{"formula": "Bi2Ge3O9", "sg": "P63/m", "xc": "r²SCAN+D3(BJ)-ATM", "calculated largest energy gap near the Fermi level [eV]": 3.705, "calculated energy gap between occupied and unoccupied states [eV]": 3.705}
{"formula": "BS2", "sg": "P21/c", "case": "substitutional Si on the B site (site 1 of 2), 1 out of 16", "xc": "DFT (LDA)", "calculated largest energy gap near the Fermi level [eV]": 1.507, "calculated energy gap between occupied and unoccupied states [eV]": 0.153}
{"formula": "Cu3TeS3F", "sg": "R3m", "case": "neutral Cu on the S site, 32 atoms per supercell", "xc": "hybrid DFT (HSE06)", "calculated largest energy gap near the Fermi level [eV]": 0.387, "calculated energy gap between occupied and unoccupied states [eV]": 0.000}
{"formula": "Ga3Al3P5As", "sg": "P2", "case": "substitutional Ge on the Al site (next to 1 As and 3 P), 1 out of 6", "xc": "hybrid DFT (HSE06)", "calculated largest energy gap near the Fermi level [eV]": 1.640, "calculated energy gap between occupied and unoccupied states [eV]": 0.000}